Relaxed structures from a DFT study of interstitial Ni at the Ga core of the Frank partial of vacancy type in GaAs (F-43m)

They can include metastable forms and reference structures, such as a clean host or a free molecule. Learned potentials proposed many of the starting structures, and made any amorphous part.

The defect in the dipole's cell (As308Ga308Ni, charge -2), relaxed in r2SCAN:
617
Lattice="21.3215 -21.2769 -1.8854 20.0624 21.2769 1.9412 0 0 16.0337" pbc="T T T"
As 23.964 -11.87 0.049
Ga 26.283 -11.036 0.027
As 26.286 -8.583 0.031
Ga 21.691 -7.746 0.05
Ga 28.541 -7.622 0.001
As 33.07 -7.492 0.024
Ga 7.849 -6.626 0.042
As 21.688 -5.307 0.049
As 28.527 -5.223 0.006
Ga 23.985 -4.534 0.028
As 7.9 -4.158 0.031
Ga 30.571 -3.876 0.029
Ga 10.265 -3.602 -0.032
Ga 3.328 -2.953 0.033
As 24.04 -2.105 0.013
Ga 26.321 -1.299 -0.009
As 3.489 -0.469 0.042
As 37.708 -0.35 0.047
As 19.104 -18.333 0.088
Ga 21.486 -17.572 0.091
As 21.579 -15.108 0.071
Ga 23.935 -14.331 0.059
Ga 16.946 -14.073 0.074
As 16.996 -11.611 0.068
Ga 19.342 -10.933 0.063
Ga 12.419 -10.379 0.074
As 19.369 -8.488 0.061
As 12.434 -7.926 0.089
Ga 14.804 -7.374 0.059
Ga 35.261 -6.272 0.052
As 14.838 -4.945 0.062
Ga 17.186 -4.321 0.072
As 35.267 -3.742 0.05
Ga 37.617 -2.852 0.057
As 17.243 -1.905 0.1
Ga 19.558 -1.17 0.088
Ga 12.706 -0.591 0.096
Ga 29.537 -1.717 0.195
Ga 14.975 2.101 0.22
As 12.614 1.737 0.872
Ga 9.474 7.558 1.789
As 27.652 -1.975 1.913
As 7.355 6.182 1.939
As 14.104 7.624 1.917
As 9.529 10.01 1.878
Ga 11.689 11.305 1.906
Ga 27.453 -14.288 2.036
As 27.465 -11.79 2.04
Ga 29.682 -10.632 2.018
As 29.75 -8.177 2.03
Ga 25.14 -7.76 2.033
Ga 31.903 -6.835 2.042
As 25.122 -5.318 2.024
Ga 27.374 -4.384 1.966
As 31.888 -4.345 2.026
As 4.487 -3.83 2.033
Ga 6.876 -3.157 2.034
As 7.163 -0.646 2.023
As 34.078 -0.302 2.041
Ga 4.802 0.322 2.021
Ga 31.918 1.034 1.998
As 23.015 1.175 2.048
Ga 25.338 1.928 2.021
As 4.962 2.822 2.011
As 32.175 3.524 2.003
Ga 7.371 3.611 2.018
Ga 34.55 4.087 2.004
As 25.318 4.344 2.022
As 18.549 4.522 2.048
Ga 27.663 4.918 2.018
Ga 20.839 5.301 2.031
As 34.65 6.566 2.003
As 27.724 7.36 2.001
As 20.848 7.743 1.995
Ga 30.092 7.904 1.985
Ga 23.163 8.478 1.999
Ga 16.338 8.58 1.964
As 30.11 10.356 1.989
As 23.18 10.925 1.983
As 16.3 11.023 1.953
Ga 25.518 11.608 1.988
Ga 18.602 11.869 1.965
As 25.548 14.058 1.977
As 18.616 14.327 1.96
Ga 20.955 15.107 1.968
As 21.017 17.568 1.965
As 22.671 -18.401 2.102
Ga 17.95 -17.449 2.086
As 25.112 -15.144 2.067
As 18.071 -14.973 2.079
Ga 20.428 -14.255 2.076
As 20.478 -11.795 2.067
As 13.545 -11.295 2.068
Ga 22.812 -11.032 2.055
Ga 15.899 -10.685 2.072
As 22.832 -8.579 2.05
As 15.92 -8.239 2.074
Ga 18.27 -7.604 2.068
As 8.945 -7.548 2.054
Ga 11.295 -6.945 2.063
As 18.296 -5.171 2.074
As 11.313 -4.462 2.07
Ga 20.614 -4.441 2.064
Ga 13.725 -4.106 2.068
Ga 34.042 -2.985 2.07
As 20.711 -2.007 2.075
As 13.707 -1.714 2.079
Ga 23.034 -1.257 2.069
Ga 16.088 -1.078 2.092
Ga 38.947 0.457 2.052
As 16.272 1.31 2.1
Ga 18.541 2.092 2.071
Ga 14.005 5.235 2.125
As 11.577 4.729 2.531
As 12.755 1.496 3.389
As 10.851 6.86 3.661
Ga 12.906 8.242 3.895
As 12.9 10.664 3.907
As 19.964 20.88 3.946
Ga 26.268 -11.031 4.043
As 26.27 -8.573 4.042
As 12.44 -7.911 4.045
Ga 28.499 -7.558 4.014
As 33.078 -7.561 4.032
As 28.431 -5.157 4.006
Ga 24.036 -4.507 4.047
Ga 30.535 -3.976 4.017
Ga 3.329 -2.956 4.029
Ga 26.573 -1.265 4.034
As 3.49 -0.472 4
As 37.706 -0.337 4.049
Ga 1.149 0.401 3.997
As 30.654 0.595 4.028
Ga 35.386 0.599 3.991
As 26.439 1.124 4.037
Ga 15.054 2.103 4.032
As 8.553 2.615 4.045
As 35.638 3.126 4.007
Ga 3.739 3.656 3.996
As 28.761 4.111 4.041
As 21.932 4.448 4.04
Ga 31.124 4.577 3.985
Ga 24.244 5.177 4.044
Ga 17.441 5.344 4.048
As 31.206 7.017 3.995
Ga 33.58 7.525 4.013
As 24.277 7.614 4.002
As 17.44 7.777 3.989
Ga 26.615 8.274 3.987
Ga 19.736 8.587 4
As 26.635 10.712 3.986
As 19.74 11.037 3.977
Ga 29.004 11.269 3.997
Ga 15.117 11.773 3.956
Ga 22.066 11.798 3.984
As 15.117 14.253 3.96
As 22.103 14.257 3.974
Ga 24.456 14.973 3.983
Ga 17.432 15.136 3.961
As 17.452 17.608 3.972
Ga 19.829 18.401 3.966
As 19.099 -18.32 4.102
Ga 21.484 -17.573 4.107
As 21.578 -15.107 4.085
Ga 23.932 -14.333 4.075
Ga 16.971 -14.046 4.082
As 23.955 -11.869 4.063
As 17.014 -11.589 4.075
Ga 19.36 -10.915 4.073
Ga 12.429 -10.363 4.059
As 19.389 -8.469 4.07
Ga 21.714 -7.728 4.06
Ga 14.808 -7.35 4.086
Ga 7.843 -6.623 4.059
Ga 35.225 -6.241 4.074
As 21.73 -5.286 4.062
As 14.836 -4.916 4.096
Ga 17.191 -4.315 4.08
As 7.886 -4.151 4.063
As 35.159 -3.708 4.141
Ga 37.538 -2.844 4.084
As 24.223 -2.081 4.052
As 17.262 -1.9 4.074
Ga 19.585 -1.167 4.069
Ga 12.707 -0.785 4.137
Ga 8.239 0.118 4.147
As 19.588 1.265 4.097
Ga 21.896 2.01 4.056
As 15.181 4.493 4.09
Ga 10.255 -3.629 4.177
Ga 11.033 3.085 4.25
Ga 30.506 -1.713 4.724
As 10.347 -1.212 4.816
Ga 28.652 1.801 4.783
Ga 9.556 7.315 5.785
As 9.588 9.848 5.831
As 7.341 6.141 5.901
As 13.997 7.503 5.937
Ga 11.699 11.251 5.907
Ga 27.478 -14.326 6.049
As 27.458 -11.832 6.038
Ga 29.678 -10.722 5.956
As 29.687 -8.278 6.001
Ga 31.831 -7.042 6.037
As 31.745 -4.667 6.048
As 4.45 -3.845 6.041
Ga 33.608 -2.981 6.042
Ga 4.654 0.341 6.029
Ga 32.049 1.324 5.969
Ga 25.283 1.879 6.046
As 4.944 2.822 5.999
Ga 7.369 3.6 6.016
As 32.2 3.728 6.029
Ga 34.603 4.117 6.035
As 25.367 4.321 6.029
Ga 27.695 5.049 6.027
Ga 20.824 5.289 6.043
As 34.682 6.596 6.025
As 27.714 7.454 6.012
As 20.86 7.733 5.999
Ga 30.1 7.917 6.013
Ga 16.247 8.512 5.981
Ga 23.174 8.476 6.003
As 30.123 10.367 6.006
As 23.182 10.921 5.989
As 16.272 10.975 5.963
Ga 25.524 11.588 5.996
Ga 18.578 11.848 5.976
As 25.548 14.044 5.99
As 18.604 14.312 5.966
Ga 20.945 15.099 5.973
As 21.016 17.564 5.965
As 22.68 -18.403 6.114
Ga 17.957 -17.436 6.112
As 25.123 -15.154 6.077
As 18.074 -14.962 6.092
Ga 20.429 -14.247 6.088
As 20.482 -11.787 6.079
As 13.535 -11.274 6.079
Ga 22.814 -11.022 6.069
Ga 15.899 -10.698 6.081
As 22.842 -8.567 6.066
As 15.924 -8.257 6.078
Ga 25.151 -7.743 6.054
As 8.96 -7.555 6.061
Ga 18.272 -7.607 6.076
Ga 11.346 -7.073 6.078
As 25.154 -5.295 6.059
As 18.299 -5.175 6.079
As 11.401 -4.647 6.084
Ga 20.618 -4.445 6.067
Ga 27.421 -4.364 6.065
Ga 13.739 -4 6.102
Ga 6.818 -3.158 6.064
As 20.714 -2.014 6.069
As 27.825 -1.957 6.078
As 13.858 -1.559 6.143
Ga 23.054 -1.273 6.057
Ga 16.212 -1.034 6.089
As 6.914 -0.63 6.083
As 34.221 0.03 6.063
Ga 38.943 0.469 6.06
As 22.987 1.16 6.054
As 16.074 1.367 6.136
Ga 18.409 2.107 6.081
As 18.521 4.534 6.071
Ga 13.906 5.059 6.075
Ni 32.221 -1.088 6.223
As 12.111 3.419 6.386
Ga 30.207 -1.757 7.334
As 10.376 -1.175 7.341
Ga 28.68 1.784 7.254
As 10.701 6.847 7.843
Ga 12.836 8.176 7.937
As 12.873 10.627 7.936
Ga 28.516 -7.615 8.04
As 7.901 -4.158 8.048
As 35.162 -3.714 7.965
Ga 10.265 -3.603 7.984
Ga 3.328 -2.953 8.045
Ga 37.534 -2.844 8.049
Ga 8.325 0.215 7.963
Ga 1.146 0.4 8.033
As 30.695 0.535 7.966
As 26.46 1.126 8.043
As 8.58 2.822 8.045
Ga 3.755 3.65 8.005
As 28.762 4.098 8.009
As 21.939 4.445 8.039
Ga 24.248 5.176 8.013
As 31.206 7.017 8.035
Ga 33.576 7.54 8.029
As 24.275 7.613 8.012
As 17.448 7.777 7.981
Ga 26.612 8.273 8.032
Ga 19.741 8.584 7.991
As 26.632 10.71 8.011
As 19.74 11.033 7.98
Ga 28.999 11.267 8.011
Ga 15.094 11.754 7.957
Ga 22.064 11.794 7.989
As 15.113 14.24 7.951
As 22.094 14.25 7.979
Ga 24.442 14.962 7.986
Ga 17.426 15.137 7.963
As 17.458 17.613 7.956
Ga 19.836 18.408 7.964
As 19.978 20.888 7.955
As 19.106 -18.331 8.111
Ga 21.486 -17.573 8.113
As 21.578 -15.109 8.091
Ga 23.933 -14.333 8.079
Ga 16.947 -14.069 8.098
As 23.958 -11.872 8.07
As 17 -11.606 8.089
Ga 26.276 -11.04 8.05
Ga 19.347 -10.927 8.083
Ga 12.42 -10.377 8.097
As 26.271 -8.587 8.058
As 19.381 -8.479 8.081
As 12.436 -7.924 8.108
Ga 21.705 -7.734 8.072
As 33.074 -7.547 8.058
Ga 14.808 -7.372 8.077
Ga 7.849 -6.626 8.059
Ga 35.226 -6.241 8.051
As 21.72 -5.291 8.073
As 28.447 -5.213 8.088
As 14.844 -4.943 8.078
Ga 24.024 -4.512 8.068
Ga 17.194 -4.319 8.083
Ga 30.529 -3.986 8.075
As 24.191 -2.084 8.073
As 17.262 -1.904 8.102
Ga 26.524 -1.266 8.067
Ga 19.585 -1.173 8.076
Ga 12.702 -0.59 8.109
As 3.485 -0.468 8.058
As 37.704 -0.334 8.07
Ga 35.397 0.639 8.109
As 19.591 1.259 8.052
Ga 21.897 2.007 8.054
As 35.647 3.15 8.072
As 15.123 4.51 8.117
Ga 31.122 4.576 8.067
Ga 17.397 5.347 8.078
Ga 14.97 2.109 8.233
Ga 10.732 4.35 8.158
As 12.612 1.738 8.886
Ga 9.472 7.553 9.807
As 14.098 7.632 9.943
As 9.524 10.001 9.889
Ga 29.683 -10.635 10.028
As 29.753 -8.181 10.05
Ga 31.9 -6.824 10.047
As 4.487 -3.83 10.047
Ga 6.876 -3.156 10.049
Ga 34.047 -2.974 10.026
As 7.163 -0.645 10.039
As 34.09 -0.295 10.048
Ga 4.801 0.321 10.037
Ga 31.918 1.012 10.027
As 4.961 2.82 10.027
As 32.173 3.511 10.041
Ga 7.37 3.608 10.035
As 25.318 4.343 10.039
Ga 27.664 4.913 10.03
Ga 20.838 5.301 10.038
As 7.353 6.177 9.957
As 34.65 6.574 10.041
As 27.726 7.356 10.019
As 20.847 7.742 10.007
Ga 30.092 7.904 10.041
Ga 23.162 8.477 10.009
Ga 16.336 8.579 9.98
As 30.111 10.356 10.023
As 23.18 10.924 9.996
As 16.298 11.021 9.965
Ga 11.699 11.273 9.951
Ga 25.518 11.608 10.004
Ga 18.599 11.87 9.979
As 25.549 14.057 9.993
As 18.614 14.327 9.968
Ga 20.953 15.107 9.98
As 21.018 17.569 9.971
As 22.675 -18.404 10.12
Ga 17.929 -17.482 10.112
As 25.112 -15.146 10.085
As 18.055 -15 10.099
Ga 20.414 -14.27 10.096
Ga 27.454 -14.29 10.053
As 20.469 -11.808 10.087
As 27.466 -11.793 10.059
As 13.533 -11.309 10.092
Ga 22.804 -11.041 10.076
Ga 15.889 -10.698 10.093
As 22.826 -8.587 10.076
As 15.914 -8.249 10.092
Ga 25.134 -7.766 10.067
Ga 18.264 -7.611 10.085
As 8.943 -7.545 10.073
Ga 11.293 -6.944 10.081
As 25.117 -5.324 10.082
As 18.292 -5.177 10.088
As 11.312 -4.462 10.086
Ga 20.609 -4.445 10.077
Ga 27.371 -4.393 10.107
As 31.887 -4.329 10.065
Ga 13.724 -4.105 10.082
As 20.7 -2.011 10.074
As 13.706 -1.713 10.087
Ga 23.019 -1.256 10.059
Ga 16.087 -1.077 10.089
Ga 38.948 0.458 10.065
As 23.017 1.175 10.06
As 16.27 1.312 10.107
Ga 25.343 1.926 10.053
Ga 18.54 2.092 10.074
Ga 34.546 4.095 10.063
As 18.548 4.522 10.058
Ga 14.004 5.242 10.146
As 27.634 -1.982 10.169
As 11.577 4.73 10.55
As 12.756 1.496 11.402
As 10.851 6.861 11.68
Ga 29.531 -1.714 11.86
Ga 12.907 8.241 11.933
As 15.119 14.251 11.943
As 17.452 17.609 11.939
Ga 28.516 -7.592 12.049
Ga 3.329 -2.957 12.042
As 3.494 -0.473 12.017
Ga 1.155 0.398 12.013
As 30.54 0.485 12.01
Ga 35.352 0.513 12.048
Ga 15.056 2.1 12.044
Ga 3.741 3.654 12.013
As 31.199 6.949 12.036
Ga 33.559 7.509 12.046
As 24.271 7.62 12.015
As 17.441 7.774 12.003
Ga 26.61 8.272 12.002
Ga 19.736 8.585 12.013
As 12.902 10.662 11.958
As 26.633 10.712 12.002
As 19.74 11.035 11.989
Ga 29.001 11.274 12.021
Ga 15.12 11.771 11.966
Ga 22.065 11.798 11.998
As 22.103 14.256 11.986
Ga 24.455 14.973 11.998
Ga 17.433 15.137 11.967
Ga 19.829 18.4 11.965
As 19.964 20.879 11.967
As 19.102 -18.338 12.118
Ga 21.485 -17.579 12.124
As 21.574 -15.115 12.102
Ga 23.93 -14.337 12.092
Ga 16.929 -14.099 12.099
As 23.954 -11.875 12.081
As 16.987 -11.632 12.092
Ga 26.27 -11.037 12.064
Ga 19.334 -10.945 12.091
Ga 12.419 -10.367 12.077
As 26.276 -8.582 12.068
As 19.365 -8.497 12.089
As 12.433 -7.915 12.061
Ga 21.688 -7.753 12.081
As 33.073 -7.5 12.059
Ga 14.8 -7.356 12.101
Ga 7.84 -6.618 12.075
Ga 35.262 -6.272 12.069
As 21.688 -5.313 12.086
As 28.513 -5.203 12.076
As 14.827 -4.922 12.109
Ga 23.985 -4.539 12.085
Ga 17.181 -4.32 12.091
As 7.884 -4.147 12.08
Ga 30.565 -3.868 12.061
As 35.266 -3.741 12.055
Ga 37.616 -2.85 12.074
As 24.037 -2.11 12.106
As 17.239 -1.903 12.076
Ga 26.32 -1.308 12.103
Ga 19.552 -1.164 12.06
As 37.708 -0.348 12.069
As 26.39 1.096 12.078
As 19.574 1.266 12.104
Ga 21.88 2.015 12.06
As 8.554 2.615 12.062
As 35.614 3.059 12.051
As 28.735 4.095 12.059
As 15.183 4.491 12.105
As 21.924 4.452 12.05
Ga 31.12 4.481 12.057
Ga 24.235 5.185 12.054
Ga 17.443 5.341 12.063
Ga 10.255 -3.627 12.193
Ga 12.711 -0.785 12.15
Ga 8.24 0.118 12.164
Ga 11.034 3.084 12.267
As 10.349 -1.211 12.832
Ga 28.612 1.789 12.805
Ga 9.558 7.319 13.803
As 9.595 9.858 13.846
As 7.343 6.144 13.919
Ga 11.689 11.287 13.946
Ga 29.718 -10.681 13.974
As 29.775 -8.213 14.02
Ga 4.657 0.342 14.047
Ga 31.912 0.832 14.037
As 4.947 2.823 14.016
As 32.145 3.398 14.04
Ga 7.371 3.601 14.034
As 25.342 4.335 14.044
Ga 27.674 5.045 14.039
As 34.635 6.519 14.043
As 14.006 7.491 13.962
As 27.706 7.45 14.027
As 20.859 7.734 14.015
Ga 30.096 7.898 14.028
Ga 16.252 8.509 13.998
Ga 23.17 8.479 14.019
As 30.117 10.354 14.022
As 23.18 10.924 14.005
As 16.277 10.974 13.976
Ga 25.522 11.589 14.012
Ga 18.582 11.846 13.99
As 25.546 14.045 14.006
As 18.607 14.31 13.974
Ga 20.948 15.098 13.986
As 21.016 17.562 13.971
As 22.686 -18.403 14.131
Ga 17.927 -17.482 14.117
As 25.131 -15.146 14.092
As 18.052 -14.999 14.106
Ga 20.412 -14.268 14.102
Ga 27.489 -14.31 14.065
As 20.469 -11.805 14.094
As 27.484 -11.809 14.054
As 13.521 -11.293 14.09
Ga 22.805 -11.034 14.084
Ga 15.884 -10.716 14.094
As 22.833 -8.579 14.082
As 15.908 -8.273 14.092
Ga 25.144 -7.751 14.07
As 8.957 -7.552 14.074
Ga 18.253 -7.621 14.092
Ga 11.343 -7.073 14.093
Ga 31.895 -6.799 14.053
As 25.151 -5.305 14.073
As 18.269 -5.19 14.095
As 11.398 -4.647 14.101
Ga 20.58 -4.457 14.084
Ga 27.419 -4.363 14.066
As 31.89 -4.292 14.06
Ga 13.737 -4.001 14.118
As 4.447 -3.844 14.058
Ga 6.815 -3.157 14.081
Ga 34.059 -2.967 14.066
As 20.605 -2.023 14.087
As 27.76 -1.946 14.067
Ga 22.901 -1.258 14.077
Ga 16.212 -1.036 14.106
As 6.917 -0.63 14.101
As 34.127 -0.343 14.062
Ga 38.951 0.454 14.075
As 22.943 1.171 14.069
Ga 25.233 1.902 14.056
Ga 18.406 2.105 14.098
Ga 34.513 4.023 14.051
As 18.52 4.533 14.088
Ga 13.911 5.049 14.096
Ga 20.822 5.289 14.059
As 13.857 -1.56 14.16
As 16.072 1.364 14.151
As 12.111 3.414 14.404
Ga 28.614 1.791 15.285
As 10.379 -1.175 15.359
As 10.702 6.848 15.86
Ga 8.327 0.215 15.98
As 26.395 1.104 16.032
Ga 3.762 3.655 16.021
As 28.735 4.099 16.023
Ga 31.12 4.487 16.018
Ga 24.24 5.184 16.036
As 31.198 6.953 16.026
Ga 33.555 7.519 16.032
As 24.269 7.619 16.031
As 17.451 7.776 16
Ga 12.837 8.176 15.952
Ga 26.608 8.272 16.047
Ga 19.744 8.584 16.01
As 12.879 10.632 15.951
As 26.629 10.709 16.027
As 19.741 11.033 15.998
Ga 28.995 11.271 16.019
Ga 15.105 11.75 15.973
Ga 22.064 11.794 16.007
As 15.13 14.236 15.966
As 22.092 14.25 15.997
Ga 24.441 14.962 16.004
Ga 17.446 15.128 15.979
As 17.486 17.601 15.971
Ga 19.856 18.402 15.981
As 19.988 20.882 15.973
Ga 1.153 0.4 16.051
As 30.545 0.482 16.06
Ga 35.35 0.509 16.08
As 19.579 1.261 16.077
Ga 21.882 2.013 16.081
As 8.581 2.823 16.062
As 35.613 3.054 16.052
As 21.932 4.45 16.062
As 15.129 4.5 16.136
Ga 17.4 5.345 16.098
Ga 10.733 4.35 16.173
